Simulation summary

| compound | space group | functional | result |
|---|---|---|---|
| C19H19NO | Cc | r2SCAN+rVV10 | calculated bandgap 3.5 eV |
| CrSnSe2 | R-3m | r2SCAN | largest local spin moment inside an integration sphere 2.78 μ_B |
| Sr2YWO6 | P2_1/c | r2SCAN+U | me* along b 0.68 mₑ; electron m* (∥ a) 0.73 mₑ; conduction-band effective mass normal to the (001) plane 30 mₑ |
| Ta8Nb3 | C2/m | r2SCAN | interband contribution to ε2 at 3 eV 17; interband contribution to ε2 at 5 eV 18 |
| Pd5Ag4Au | P4/mmm | r2SCAN | DOS at the Fermi level (SOC included) 0.40 per eV per atom |
| Co4Zn3 | I4/mmm | r2SCAN | bare plasma frequency ωpl 6.58 eV; r.m.s. Fermi speed 6.30 ×10⁵ m/s; electrical resistivity times electron MFP 8.44 ×10⁻¹⁶ Ω m²; lowest free-carrier plasma energy 5.85 eV; maximum plasma frequency 6.91 eV; resistivity × MFP along the best axis 6.95 ×10⁻¹⁶ Ω m² |
| Ba2Pt9Al16 | Immm | r2SCAN | E_f -1.0 eV atom⁻¹ |
| ZnInGaBr4 | P21/m | r2SCAN+rVV10 | EFG Vzz (Zn) -0.59 ×10²¹ V/m²; EFG asymmetry (Zn) 0.77; modulus of the zinc nuclear quadrupole coupling e²Qq/h 1.74 MHz; position of the highest-frequency peak in the zinc NQR spectrum 0.478 MHz; EFG Vzz (In) -2.09 ×10²¹ V/m²; EFG asymmetry (In) 0.03 |